DFT results

pseudomorphic Nb on Re(0001) by r2SCAN+rVV10 -> min(ε1, ε2) of the film vs its own bcc (110), tensile positive -16.5 %, most tensile principal misfit strain, measured from its own bcc (110) (compression negative) 2.3 %, in-plane misfit strain with respect to fcc (111) of the same atomic volume (positive in tension) -6.2 %
Cu on Fe(110) in pseudomorphic registry by r2SCAN+rVV10 -> lower principal misfit strain (positive if stretched) (against its own fcc (111)) -7.4 %, higher principal misfit strain (positive if stretched) (against its own fcc (111)) 13.4 %, equi-biaxial in-plane strain referenced to volume-matched bcc (110) (positive = tensile) 1.0 %
W on Au(111) in pseudomorphic registry by r2SCAN+rVV10 -> min(ε1, ε2) of the film vs its own bcc (110), tensile positive -8.3 %, most tensile principal misfit strain, measured from its own bcc (110) (compression negative) 12.3 %, in-plane misfit strain with respect to fcc (111) of the same atomic volume (positive in tension) 2.9 %
Fe on Pt(111) in pseudomorphic registry by r2SCAN+rVV10 -> min(ε1, ε2) of the film vs its own bcc (110), tensile positive -2.8 %, most tensile principal misfit strain, measured from its own bcc (110) (compression negative) 19.1 %, in-plane misfit strain with respect to fcc (111) of the same atomic volume (positive in tension) 9.1 %
pseudomorphic Fe on fcc Co(111) by r2SCAN+rVV10 -> min(ε1, ε2) of the film vs its own bcc (110), tensile positive -13.2 %, most tensile principal misfit strain, measured from its own bcc (110) (compression negative) 6.3 %, in-plane misfit strain with respect to fcc (111) of the same atomic volume (positive in tension) -2.6 %
Os on Fe(110) in pseudomorphic registry by r2SCAN+rVV10 -> lower principal misfit strain (positive if stretched) (against its own hcp (0001)) -14.6 %, higher principal misfit strain (positive if stretched) (against its own hcp (0001)) 4.5 %, equi-biaxial in-plane strain referenced to volume-matched bcc (110) (positive = tensile) -5.8 %